Simulation summary

Formula  Space group  Case  Method  ε(0)  experiment
trigonal Ga3AlN4  P3m1  uniaxially strained by -2.25% along [0001]  DFT-PBE  10.1  -
tetragonal PbTiO3  P4mm  -0.8% uniaxial strain along [001]  DFT-PBE  34.0  unstrained PbTiO3 (P4mm): static permittivity = 200 (ceramic, approximate)